When Nb substituting for Ta (Nb(Ta)) (site 2 of 2) in triclinic Ta₃Ti₂VC₆ in No. 2 (1/6 substitution) is calculated with PET-OMAD-S (machine-learned potential), the substitution energy is 0.20 eV.

When a neutral Sn vacancy in Ag5InSn in P4/mmm (28-atom cell) is calculated with DFT-LDA (remark: doubtful), the density of states within about 0.4 eV of the Fermi level is 0.359 states/eV per atom.

We ran r2SCAN meta-GGA on Cd substituting for Nb (CdNb) (4-fold site) in tetragonal Nb₃Si₂ in No. 127 (1/18 substitution) and found that its lattice constant a is 6.743 Å, its lattice constant c is 3.499 Å, its mean distance from the doped site to its 4 nearest neighbours is 2.681 Å and its change in volume per atom is 0.168 %.

We ran MS-PBEl on B substituting for C (BC) in orthorhombic Hf₃CP in No. 63 (1/6 substitution) (remark: doubtful: it includes the strain energy of another functional's geometry) and found that its substitution energy is 1.00 eV.

We ran WC on the neutral Fe vacancy (VFe) in monoclinic RuFeTe₄ in No. 10 (24-atom supercell, referenced to the pure elements) (remark: doubtful: it includes the strain energy of another functional's geometry) and found that its formation energy is 1.58 eV.

We ran DFT-LDA on the (010) surface of orthorhombic V₃B₄ in No. 71 (slab thickness = 4.5 Å) and found that its work function is 4.89 eV.

We ran DFT (PBEsol) on the neutral Fe vacancy (VFe) in tetragonal YFeSi in No. 129 (24-atom supercell, referenced to the pure elements) and found that its formation energy is 1.53 eV.

We ran r2SCAN meta-GGA on rhombohedral Sr₃Lu₄O₉ in No. 146 and found that its theoretical widest gap near the Fermi level is 3.808 eV and its theoretical gap between filled and empty levels is 3.808 eV.